According to DFT (PBEsol), Ti3Ni2Pt2Bi4 [C2] has an electron effective mass of 0.42 m_e.
According to hybrid DFT (HSE06), the (11-20) facet of CaZnAsH [R-3m] (d_slab = 6.1 Å) has a surface energy of 0.70 J/m2.